Computed values

Mg3CdTe4 (P-43m); r2SCAN+rVV10; mean Bader charge on magnesium atoms: 1.60 e; mean Bader charge on cadmium atoms: 0.62 e; mean Bader charge on tellurium atoms: -1.36 e
Cs3Ag2HP4O14 (P-1); r²SCAN; mh* along a: 1.0 m0